When Zn2Sn3SeTe4 (R3m) is calculated with HSE06, the theoretical electronic band gap is 0.00 eV.

When the strontium lead fluoride SrPbF6 (R-3) is calculated with HSE06, the theoretical electronic band gap is 4.94 eV.

We ran HSE06 on double perovskite NbLa2LiO6 (-1.2% (001) biaxial strain) and found that its theoretical electronic band gap is 5.22 eV.

When GeI3 (R-3) is calculated with LDA, the theoretical electronic band gap is 1.85 eV.

When GeTe3 (P21/m) is calculated with SCAN, the theoretical electronic band gap is 0.00 eV.

We ran HISS on the Y-Ga compound Y2Ga3 (Cmcm) and found that its theoretical electronic band gap is 0.00 eV.

When the Fe-Co-Ga compound FeCo4Ga3 (R-3m) (-3% (0001) biaxial strain) is calculated with MS-B86bl, the theoretical electronic band gap is 0.00 eV.

We ran HSE03 on ordered Rh3Al2.5Ga1.5 (Pm) and found that its theoretical electronic band gap is 0.00 eV.